{"formula": "Al4Hf2ZrC6", "sg": "R3m", "case": "lead dopant on an aluminum site (site 3 of 4), 1 in every 16 substituted", "xc": "rev-vdW-DF2", "density of states within about 0.4 eV of the Fermi level [states/eV per atom]": 0.121}
{"formula": "Ti4W4C5", "sg": "R3m", "case": "vanadium dopant on a titanium site (3-fold site), 1 in every 8 substituted", "xc": "r2SCAN+SOC", "density of states within about 0.4 eV of the Fermi level [states/eV per atom]": 0.457}
{"formula": "Ta4Cr2C3", "sg": "P3m1", "case": "tungsten dopant on a tantalum site (site 4 of 4), 1 in every 16 substituted", "xc": "DFT-r2SCAN", "density of states within about 0.4 eV of the Fermi level [states/eV per atom]": 0.425}
{"formula": "VNbMo2O10", "sg": "P4mm", "case": "neutral oxygen vacancy defect (next to 1 Nb), cell size N_atoms = 28", "xc": "DFT-HSE06", "density of states within about 0.4 eV of the Fermi level [states/eV per atom]": 0.091, "spin polarisation near the Fermi level [%]": 29.68, "net spin moment of the cell [μB]": 5.97, "largest spin moment on one atom [μB]": 0.792}
{"formula": "Mg3Rh2NiIn3", "sg": "P-62m", "case": "neutral indium-on-magnesium antisite, cell size N_atoms = 27", "xc": "DFT-HSE06", "density of states within about 0.4 eV of the Fermi level [states/eV per atom]": 0.353}
{"formula": "Mo4GaTe4S4", "sg": "I-4m2", "case": "chlorine dopant on a sulfur site, 1 in every 8 substituted", "xc": "DFT-PBEsol", "remark": "doubtful: the cells may differ in a second way, such as a distortion that only some of them made, so their differences needn't come from the stated change", "density of states within about 0.4 eV of the Fermi level [states/eV per atom]": 0.445}
{"formula": "AuCr4GaS8", "sg": "F-43m", "case": "neutral S vacancy (next to 1 Au and 3 Cr), 28-atom cell", "xc": "DFT-PBEsol", "remark": "not the ground state", "density of states within about 0.4 eV of the Fermi level [states/eV per atom]": 0.291, "spin polarisation near the Fermi level [%]": -21.45, "net spin moment of the cell [μB]": 24.09, "largest spin moment on one atom [μB]": 2.852}
{"formula": "HfAuAg", "sg": "P4/nmm", "case": "Ni substituting for Au, 1 in 8", "xc": "DFT (LDA)", "density of states within about 0.4 eV of the Fermi level [states/eV per atom]": 0.422}